Computed values

r2SCAN predicts that Mg4NbPd5 (P4/mmm) has a shear modulus of elasticity of 54.9 GPa, an elastic modulus of 143 GPa, a lateral contraction ratio ν of 0.30, a calculated density of 7.63 g/cm³, a bulk modulus (K) of 119 GPa and a universal anisotropy of 0.76.

r2SCAN predicts that MgTiNi2Bi2 (I-42d) has a shear modulus of elasticity of 56.1 GPa, an elastic modulus of 142 GPa, a lateral contraction ratio ν of 0.26, a calculated density of 8.86 g/cm³, a bulk modulus (K) of 99.6 GPa and a universal anisotropy of 0.01.

r2SCAN predicts that Ca3Zn4Al7 (C2/m) has a shear modulus of elasticity of 46.1 GPa, an elastic modulus of 112 GPa, a lateral contraction ratio ν of 0.22, a calculated density of 3.55 g/cm³, a bulk modulus (K) of 65.4 GPa and a universal anisotropy of 0.15.

r2SCAN gives CaY2Pt9 (R-3m) a shear modulus of elasticity of 54.2 GPa, an elastic modulus of 148 GPa, a lateral contraction ratio ν of 0.36, a calculated density of 14.8 g/cm³, a bulk modulus (K) of 181 GPa and a universal anisotropy of 1.2.

r2SCAN gives La4Pd5Cu2 (P2/m) a shear modulus of elasticity of 24.3 GPa, an elastic modulus of 66.3 GPa, a lateral contraction ratio ν of 0.37, a calculated density of 8.27 g/cm³, a bulk modulus (K) of 82.1 GPa and a universal anisotropy of 0.25.

r2SCAN gives SrAu2Ge2 (I4/mmm) a shear modulus of elasticity of 29.2 GPa, an elastic modulus of 77.9 GPa, a lateral contraction ratio ν of 0.33, a calculated density of 9.70 g/cm³, a bulk modulus (K) of 77.7 GPa and a universal anisotropy of 0.86. Experimentally, it has a density of 9.89 g/cm³ (ThCr2Si2 type, X-ray density, X-ray diffraction).

r2SCAN gives Ni5SiB (P4/mmm) a shear modulus of elasticity of 97.6 GPa, an elastic modulus of 258 GPa, a lateral contraction ratio ν of 0.32, a calculated density of 7.95 g/cm³, a bulk modulus (K) of 243 GPa and a universal anisotropy of 0.70.

r2SCAN gives BaSrPtO4 (I4mm) a shear modulus of elasticity of 65.1 GPa, an elastic modulus of 167 GPa, a lateral contraction ratio ν of 0.28, a calculated density of 7.77 g/cm³, a bulk modulus (K) of 128 GPa and a universal anisotropy of 0.81.

r2SCAN predicts that Y3Mg3Ir2Au (P-62m) has a shear modulus of elasticity of 33.3 GPa, an elastic modulus of 89.0 GPa, a lateral contraction ratio ν of 0.34, a calculated density of 8.06 g/cm³, a bulk modulus (K) of 91.7 GPa and a universal anisotropy of 0.11.

r2SCAN gives BaCuZn2 (Cmcm) a shear modulus of elasticity of 18.6 GPa, an elastic modulus of 49.3 GPa, a lateral contraction ratio ν of 0.32, a calculated density of 6.07 g/cm³, a bulk modulus (K) of 45.5 GPa and a universal anisotropy of 1.6.

r2SCAN gives MgPt6Sb (P4/mmm) a shear modulus of elasticity of 72.1 GPa, an elastic modulus of 195 GPa, a lateral contraction ratio ν of 0.35, a calculated density of 17.3 g/cm³, a bulk modulus (K) of 214 GPa and a universal anisotropy of 0.22.

r2SCAN predicts that Ca2CuAuAs2 (P-6m2) has a shear modulus of elasticity of 38.5 GPa, an elastic modulus of 97.4 GPa, a lateral contraction ratio ν of 0.27, a calculated density of 6.39 g/cm³, a bulk modulus (K) of 63.5 GPa and a universal anisotropy of 0.54.

r2SCAN gives SrPt5Si2 (Immm) a shear modulus of elasticity of 70.6 GPa, an elastic modulus of 185 GPa, a lateral contraction ratio ν of 0.31, a calculated density of 13.6 g/cm³, a bulk modulus (K) of 159 GPa and a universal anisotropy of 0.55.

r2SCAN gives Ba3Sr2Ca4 (C2/m) a shear modulus of elasticity of 6.9 GPa, an elastic modulus of 17.5 GPa, a lateral contraction ratio ν of 0.26, a calculated density of 2.57 g/cm³, a bulk modulus (K) of 12.0 GPa and a universal anisotropy of 1.4.

r²SCAN+U predicts that Na2CuMnF8 (C2/m) has a shear modulus of elasticity of 17.2 GPa, an elastic modulus of 45.9 GPa, a lateral contraction ratio ν of 0.33, a calculated density of 3.46 g/cm³, a bulk modulus (K) of 41.9 GPa and a universal anisotropy of 11.

r²SCAN+rVV10 gives Mn2TaTe6 (C2/m) a shear modulus of elasticity of 16.7 GPa, an elastic modulus of 42.9 GPa, a lateral contraction ratio ν of 0.28, a calculated density of 7.16 g/cm³, a bulk modulus (K) of 31.4 GPa and a universal anisotropy of 1.5.

r2SCAN predicts that Ca2VO3(AsO4) (Cm) has a shear modulus of elasticity of 34.8 GPa, an elastic modulus of 91.8 GPa, a lateral contraction ratio ν of 0.32, a calculated density of 3.30 g/cm³, a bulk modulus (K) of 81.8 GPa and a universal anisotropy of 1.5.

r²SCAN+U predicts that CeZrF7 (P2_1) has a shear modulus of elasticity of 24.1 GPa, an elastic modulus of 61.5 GPa, a lateral contraction ratio ν of 0.28, a calculated density of 3.92 g/cm³, a bulk modulus (K) of 43.9 GPa and a universal anisotropy of 3.8.

r²SCAN+rVV10 gives vanadium pentoxide (C2/m) a shear modulus of elasticity of 39.8 GPa, an elastic modulus of 102 GPa, a lateral contraction ratio ν of 0.28, a calculated density of 3.50 g/cm³, a bulk modulus (K) of 47.1 GPa and a universal anisotropy of 3.1. In the lab, V2O5 (Pmmn) shows a bulk modulus of 50 GPa. In the lab, V2O5 (rhombic, Pmmn) shows a density of 3.357 g/cm³ (291 K).

r2SCAN predicts that Y2Pd4ZnSn3 (P-4m2) has a shear modulus of elasticity of 20.3 GPa, an elastic modulus of 57.3 GPa, a lateral contraction ratio ν of 0.41, a calculated density of 8.23 g/cm³, a bulk modulus (K) of 106 GPa and a universal anisotropy of 0.56.

r2SCAN gives Sr2CuAg (P2_1/m) a shear modulus of elasticity of 15.3 GPa, an elastic modulus of 39.3 GPa, a lateral contraction ratio ν of 0.28, a calculated density of 4.81 g/cm³, a bulk modulus (K) of 29.6 GPa and a universal anisotropy of 0.37.

r²SCAN+U predicts that Mn6(PO4)4·H2O (Cc) has a shear modulus of elasticity of 36.5 GPa, an elastic modulus of 98.1 GPa, a lateral contraction ratio ν of 0.34, a calculated density of 3.63 g/cm³, a bulk modulus (K) of 104 GPa and a universal anisotropy of 0.25.

r2SCAN gives Ca2MgPd2 (C2/c) a shear modulus of elasticity of 23.4 GPa, an elastic modulus of 61.6 GPa, a lateral contraction ratio ν of 0.32, a calculated density of 4.62 g/cm³, a bulk modulus (K) of 55.4 GPa and a universal anisotropy of 0.14.

r2SCAN predicts that CaPdP2O7 (Imma) has a shear modulus of elasticity of 39.3 GPa, an elastic modulus of 101 GPa, a lateral contraction ratio ν of 0.29, a calculated density of 3.85 g/cm³, a bulk modulus (K) of 75.6 GPa and a universal anisotropy of 0.88.

r2SCAN predicts that Sr2Pd3Zn (P6_3/mmc) has a shear modulus of elasticity of 27.1 GPa, an elastic modulus of 72.6 GPa, a lateral contraction ratio ν of 0.34, a calculated density of 7.58 g/cm³, a bulk modulus (K) of 75.6 GPa and a universal anisotropy of 0.55.

r2SCAN predicts that SrNi2Ge (R-3m) has a shear modulus of elasticity of 36.1 GPa, an elastic modulus of 94.2 GPa, a lateral contraction ratio ν of 0.31, a calculated density of 6.06 g/cm³, a bulk modulus (K) of 76.6 GPa and a universal anisotropy of 2.8.

r²SCAN+rVV10 predicts that Zn4(C2O4)(PO4)2·2H2O (P2_1/c) has a shear modulus of elasticity of 29.3 GPa, an elastic modulus of 76.3 GPa, a lateral contraction ratio ν of 0.30, a calculated density of 3.72 g/cm³, a bulk modulus (K) of 63.0 GPa and a universal anisotropy of 0.95.

r2SCAN gives Sr3Ca2Al5Sn (P-6m2) a shear modulus of elasticity of 23.3 GPa, an elastic modulus of 58.7 GPa, a lateral contraction ratio ν of 0.26, a calculated density of 3.26 g/cm³, a bulk modulus (K) of 40.5 GPa and a universal anisotropy of 0.14.

r2SCAN predicts that ordered Ba0.75Ca0.25 (Immm) has a shear modulus of elasticity of 6.6 GPa, an elastic modulus of 16.2 GPa, a lateral contraction ratio ν of 0.23, a calculated density of 3.12 g/cm³, a bulk modulus (K) of 10.1 GPa and a universal anisotropy of 1.8.

r2SCAN predicts that Remeika phase Sm3Rh4Sn13 has a shear modulus of elasticity of 47.8 GPa, an elastic modulus of 122 GPa, a lateral contraction ratio ν of 0.28, a calculated density of 8.72 g/cm³, a bulk modulus (K) of 93.3 GPa and a universal anisotropy of 0.07.

r²SCAN+rVV10 gives Ba2Y2Bi2S (I4/mmm) a shear modulus of elasticity of 22.9 GPa, an elastic modulus of 58.8 GPa, a lateral contraction ratio ν of 0.28, a calculated density of 6.22 g/cm³, a bulk modulus (K) of 44.8 GPa and a universal anisotropy of 2.2.

r2SCAN gives Fe3Pt13 (Amm2) a shear modulus of elasticity of 69.9 GPa, an elastic modulus of 191 GPa, a lateral contraction ratio ν of 0.37, a calculated density of 18.8 g/cm³, a bulk modulus (K) of 245 GPa and a universal anisotropy of 0.71.